Within r²SCAN+rVV10, the reaction O-H* + MoF6 → O-MoF5* + HF at a full inhibitor layer of bis(dimethylamino)dimethylsilane (bound by SiMe2(NMe2)2 + H* → SiC4H12N* + C2H7N; 1.8 per nm²), less one molecule per cell, on amorphous Al2O3 with 7.2 OH per nm² (1.11 nm² cell) (remark: one patch of a glass that a learned potential made; the slab has a lower form) is found to have a Bader net atomic charge of the reacting O at the saddle point of -1.24 e, a Bader net atomic charge of the reacting H at the saddle point of 0.68 e, a Bader net atomic charge of the reacting Mo at the saddle point of 2.97 e and a Bader net atomic charge of the reacting F at the saddle point of -0.76 e. Within r²SCAN+rVV10, the reaction SiMe3(NMe2) → SiMe3* + NMe2* (opening one of the surface's Si-O bonds; SiMe3(NMe2) = (dimethylamino)trimethylsilane) on α-cristobalite SiO2(101) with 4.9 OCH3 per nm² (1.63 nm² cell) is found to have a Bader net atomic charge of the reacting O at the saddle point of -1.68 e and a Bader net atomic charge of the reacting N at the saddle point of -1.48 e. Within r²SCAN+rVV10, the reaction O-H* + Hf(MeCp)2Me2 → O-Hf(MeCp)2Me* + CH4 (Hf(MeCp)2Me2 = dimethylbis(methylcyclopentadienyl)hafnium) at a full inhibitor layer of (dimethylamino)trimethylsilane (bound by SiMe3(NMe2) + H* → SiC3H9* + C2H7N; 2.5 per nm²), less one molecule per cell, on amorphous HfO2 with 6.7 OH per nm² (1.19 nm² cell) (remark: one patch of a glass that a learned potential made) is found to have a Bader net atomic charge of the reacting O at the saddle point of -1.32 e, a Bader net atomic charge of the reacting H at the saddle point of 0.46 e, a Bader net atomic charge of the reacting Hf at the saddle point of 2.23 e and a Bader net atomic charge of the reacting C at the saddle point of -0.44 e. Within r²SCAN+rVV10, the reaction O-[C5H13O2Si]* + HfCl4 → O-HfCl3* + [C5H13O2Si]Cl* at a full inhibitor layer of trimethoxy(propyl)silane (bound by Si(nPr)(OMe)3 + H* → SiC5H13O2* + CH4O; 2.0 per nm²), less one molecule per cell, on a-TiO2 with a surface OH coverage of 4.1 per nm² (1.46 nm² cell) (remark: one patch of a glass that a learned potential made) is found to have a Bader net atomic charge of the reacting O at the saddle point of -1.24 e, a Bader net atomic charge of the reacting Si at the saddle point of 3.09 e, a Bader net atomic charge of the reacting Hf at the saddle point of 2.55 e and a Bader net atomic charge of the reacting Cl at the saddle point of -0.73 e.